DFT results

crystal & system & method & remark & E_ads (negative for stable adsorption) [eV] \\
\hline
SiH2(NMe2)2 adsorbed on bare Rh(111) & molecularly adsorbed at 1.01 per nm² & rev-vdW-DF2 & the same calculation in r2SCAN+rVV10 missed its lab check; at best metastable, as a reacted form is lower in r2SCAN+rVV10 & -1.05 \\